DFT results

Q: What does PBEsol ΔSCF on r²SCAN+rVV10 geometries give for a Ga atom (in CH4GaO; bonded to C and O, and to 2 O of the surface) of the adsorbed product of the step O-GaMe2* + H2O → O-GaMe(OH)* + CH4 (earlier: GaMe3 binds at O-H and loses Me as CH4) on OH-terminated amorphous InGaZnO₄ (6.9 OH nm⁻²) (surface coverage 0.86 nm⁻²) (remark: its lab check passed, but had no case like this; one small patch, and a learned potential made the glass; the surface is metastable, as it has a lower form; the product may have lower forms)?
A: The Ga 2p3/2 CLS relative to the substrate component is 0.78 eV.

Q: What does scalar-relativistic r²SCAN give for an isolated pair of neutral Sc and Sr atoms (lowest electronic state found, the interaction energy over the bare nuclei's repulsion) (remark: not checked against measurements)?
A: The screening function Φ(R = 2 Å) is 0.000520, the screening function Φ(R = 2.2 Å) is 0.000273, the screening function Φ(R = 2.4 Å) is 0.000132, the screening function Φ(R = 2.6 Å) is 2.3e-05, the screening function Φ(R = 2.8 Å) is -7.56e-05 and the screening function Φ(R = 3 Å) is -0.000133.

Q: What does HSE06 give for InTaSe2 (space group P-6m2) (r2SCAN structure) (remark: the lattice has imaginary phonons at 295 K in one or more functionals)?
A: The average Fermi velocity is 6.95 ×10⁵ m/s.

Q: What does HSE06 give for an arsenic dopant on an indium site in indium phosphide (ground-state configuration in each charge state)?
A: The elastic dipole P at charge +1, Fermi level at the valence band maximum, with P_ij = P δ_ij (positive for expansion of the host) is -1.3 eV.

Q: What does PBE0-D3(BJ) give for the gas-phase reaction Si(tBu)Cl3 → SiCl3 + tBu?
A: The length of the Si-C bond to the dissociating ligand before dissociation is 1.873 Å, the total Mayer-Wiberg bond order to the leaving ligand is 0.81, the k_rel (relaxed force constant) of the bond undergoing dissociation is 270 N/m, the Σq_Bader over the atoms of the leaving ligand, reactant state is -0.60 e and the electronic dissociation energy to unrelaxed fragments is 383 kJ mol⁻¹.

Task: estimate the optB88-vdW//rev-vdW-DF2 result for the dissociation of CHC* into C2* and H* on the Si-terminated TiSi(210) surface (lattice parameters b < c < a) (remark: not checked against measurements).
Answer: ΔE of reaction with adsorbates at infinite separation 0.48 eV

Q: What does HSE06 give for Co on Si's site in 4H-SiC (space group P63mc) (4H polytype, charge -2, spin 3/2, on the hexagonal site of Si, about C3v symmetry, nucleus: Si with 4 C at 1.83 to 1.90 Å, 3.07 Å from the atom with the most spin, mean of 3 alike) (remark: the isotropic part lacks core polarization)?
A: The ²⁹Si HFC A_xx (principal value of smallest magnitude) is -1.93 MHz, the middle principal silicon-29 HFC value by magnitude is -2.24 MHz and the largest-magnitude principal value of the ²⁹Si hyperfine tensor is -3.29 MHz.

Task: estimate the r²SCAN on r²SCAN+rVV10 geometries result for an F atom (bonded to 2 Al of the surface) of reacted hexafluorobutadiene (split into 2 × F (on Al) and C4F4 (on Al and Ni)) on bare NiAl(110) (coverage 1.08 per nm²) (remark: other products may be lower).
Answer: initial-state Bader charge of F (no core hole) -0.93 e, atoms-in-molecules (AIM) charge on F with the core vacancy present and its charge counted -0.16 e and Bader electrons gained by the adsorbate upon core-hole creation (overestimates the charge transfer) 0.32

Q: What does B2GP-PLYP-D3(BJ)//ωB97X-D3(BJ) give for the reaction SbO₂F(g) → SbO₂(g) + F(g) (remark: not checked against measurements)?
A: The bond dissociation energy D_0 is 3.75 eV.

Task: estimate the r²SCAN-D4/SMD//B3LYP-D4 with no outer waters result for the aqueous conversion of [Co(C6H5O2)(H2O)4]⁺ (octahedral, quartet, ligand bound by 1 phenolic O and 1 phenolic OH, protonated at coordinated phenolic O) to [Co(C6H5O2)(H2O)3]⁺ (trigonal bipyramidal, quartet, ligand bound by 1 phenolic O and 1 phenolic OH, protonated at coordinated phenolic O) (balanced by liquid water; ligand, in any protonation state: catecholate) (remark: not checked against measurements).
Answer: ΔG° at 25 °C 6.9 kJ mol⁻¹

Task: estimate the transition-state theory on ωB97M-V//r²SCAN+rVV10 result for the reaction O-AlMe2* + NH3 → O-AlMe(NH2)* + CH4 (co-reactant's ligand exchange; following O-H* + AlMe3 → O-AlMe2* + CH4; the grafted Al is bonded to one O and one OH of the surface) on α-cristobalite SiO₂(101) surface with a single-silanol density of 4.9 nm⁻² (1.63 nm² supercell) (remark: r2SCAN+rVV10 missed its lab check on barriers).
Answer: log rate (base 10, s⁻¹ per free site) with the gas at 1 Torr as the initial state, at 300 °C 1.6, log rate (base 10, s⁻¹ per free site) with the gas at 1 Torr as the initial state, at 400 °C 1.7, log10 of the rate constant in s⁻¹ from the adsorbed state at 100 °C -1.3, log10 of the rate constant in s⁻¹ from the adsorbed state at 200 °C 1.4, log10 of the rate constant in s⁻¹ from the adsorbed state at 300 °C 3.1 and log10 of the rate constant in s⁻¹ from the adsorbed state at 400 °C 4.3

Task: estimate the ωB97X-D3(BJ) result for gaseous HfBr2⁺ (doublet, cation of: hafnium dibromide).
Answer: distance from central Hf to ligand Br 2.377 Å and bromine–hafnium–bromine angle 112 degrees

Q: What does PBE0-D3(BJ)/SMD//B3LYP-D4 with no outer waters give for the aqueous conversion of [GaCl3(H2O)] (tetrahedral, singlet) to [GaCl3(H2O)2] (trigonal bipyramidal, singlet) (stoichiometry completed with H₂O(l)) (remark: not checked against measurements)?
A: The ΔG° at 25 °C is 11.1 kJ mol⁻¹.

Q: What does HSE06 give for Ga-site Ge near the a-Al₂O₃/a-InGa₃Zn₂O₈ interface (2.1 Å into the a-InGa₃Zn₂O₈ from interface 1) (remark: one site in one model; shallow levels aren't counted)?
A: The Fermi-level-independent charge state in the band gap of amorphous InGa₃Zn₂O₈ is 1 e.

Q: What does optB88-vdW//r²SCAN+rVV10 give for MoF6 adsorbed on a full inhibitor layer of (dimethylamino)trimethylsilane (bound by SiMe3(NMe2) + H* → SiC3H9* + C2H7N; 2.7 per nm²), less one molecule per cell, on amorphous Al₂O₃ surface with an OH density of 7.2 nm⁻² (surface cell area 1.11 nm²) (remark: not checked against measurements; one patch of a glass that a learned potential made; the slab has a lower form)?
A: The energy change on adsorption of the intact molecule (negative if bound) is -0.96 eV.

Q: What does BEEF-vdW on rev-vdW-DF2 geometries give for an ordered monolayer of the alcohol C18H38O (R-OH → RO* + ½ H2, R = octadecyl) on bare Ru(0001) substrate (remark: not checked against measurements; a small difference, which magnifies errors)?
A: The reaction energy per additional molecule as coverage goes from 3.97 to 4.54 nm⁻² (negative if favourable) is 0.0 eV and the reaction energy per additional molecule as coverage goes from 4.54 to 5.29 nm⁻² (negative if favourable) is -3.5 eV.

Task: estimate the B2GP-PLYP-D3(BJ)//ωB97X-D3(BJ) result for the gas-phase dissociative electron attachment e⁻ + SbClBr → SbBr⁻ + Cl (remark: not checked against measurements).
Answer: 0 K thermochemical threshold energy 1.61 eV

Task: estimate the PBE0-D3(BJ)//ωB97X-D3(BJ) result for gaseous Co(O2CH)2⁺ (triplet, cation of: bis(formato)cobalt).
Answer: quintet–triplet electronic energy gap (E_Q − E_T) 0.46 eV

Task: estimate the detailed balance with unit sticking on rev-vdW-DF2 result for WI₃ on W(110) (remark: this method missed its lab check on binding energies; a bond is so stretched that an adsorbate may be little more than its pieces; some starts fell apart, so it may be short-lived).
Answer: log10 k_des (s⁻¹) at 200 °C -59.4, log10 k_des (s⁻¹) at 300 °C -45.9 and log10 k_des (s⁻¹) at 400 °C -36.3

Q: What does rev-vdW-DF2 give for Al(CH3CH(CH2)CH3)I2 adsorbed on Al-terminated Al3Ta(110) (remark: this method missed its lab check)?
A: The E_ads (negative if bound) is -2.33 eV and the ΔE_f [Al(s), CH₄(g), HI(g), H₂(g) reference] is -1.73 eV.

Task: estimate the ωB97M-V//ωB97X-D3(BJ) result for the gas-phase dissociative electron attachment e⁻ + ZnCl(NEt2) → ZnCl⁻ + NEt2 (remark: not checked against measurements).
Answer: 0 K thermochemical threshold energy 0.80 eV

Q: What does DD-r²SCAN give for a bromine dopant on an oxygen site in bixbyite indium oxide (ground-state configuration in each charge state) (remark: not checked against measurements)?
A: The relaxation volume in charge state +3 with the Fermi level at the valence band maximum is 19.8 Å³, the defect relaxation volume in charge state +3 at E_F = E_CBM is 36.9 Å³, the min. slope of formation energy vs. (001) biaxial tensile strain across orientational variants of the defect, q = +3, E_F = VBM is -279 meV/%, the maximum dE_f/dε over defect orientations for biaxial tensile strain in the (001) plane, q = +3, E_F at the VBM is -152 meV/%, the dE_f/dε for uniaxial stress ∥ [110] (ε > 0 in tension, q = +3, E_F = E_VBM, min. over orientations) is -102 meV/% and the max ∂E_form/∂ε for [110] uniaxial stress, tension positive, maximum taken over orientations, charge state q = +3, ε_F = VBM is -25 meV/%.

Q: What does HSE06 on r²SCAN+rVV10 geometries give for an SnS-type monolayer of GeSe (at +2% biaxial strain, in a form with no polar shift, on the polar form's lattice) (remark: not checked against measurements)?
A: The total energy with respect to the polar structure is 611.06 meV per 4-atom cell.

Q: What does PBE0-D3(BJ)/SMD//B3LYP-D4 give for the breaking of the Si-N bond by F⁻(aq) in silicon nitride modeled as the cluster Si(NH₂)₂F-NHSiH₃ (1 further explicit water, etchant at 1 mol/L, associative path) (remark: this method missed its lab check; with so few waters the separated reactants lie too high, so the etchant seems too reactive)?
A: The Gibbs free energy of association of the separated reactants into the reactant complex at 25 °C is 10.3 kJ mol⁻¹, the ΔG‡(TS1) vs. separated reactants (Si–F formation, 25 °C) is 29.8 kJ mol⁻¹, the Gibbs energy of the addition intermediate at 25 °C measured from the isolated reactants is -20.3 kJ mol⁻¹, the Gibbs free energy of TS2 (Si–N bond cleavage with H transfer) relative to the separated reactants at 25 °C is 66.0 kJ mol⁻¹ and the G(product complex) − G(separated reactants) at 25 °C is -34.7 kJ mol⁻¹.